| Formula | Symmetry | Case | Method | Remark | E_b of interstitial P to the vacancy (no ZPE, E_b > 0 for attraction) [eV] | Zero-point-corrected vacancy binding energy E_bind of interstitial P (ZPE from r2SCAN, positive when binding is favorable) [eV] |
|---|---|---|---|---|---|---|
| tetragonal AlN₂Ti | I4₁/amd | P at a vacancy trap on the Ti sublattice, P next to 3 N, one Al atom moved from its own site to a site of Ti | RPBE on rescaled r2SCAN geometries | not checked against measurements; the small cell strains the interstitial, raising its energy; the lone vacancy reconstructs, with one Al atom moved from its own site to a site of Ti | 3.35 | 3.37 |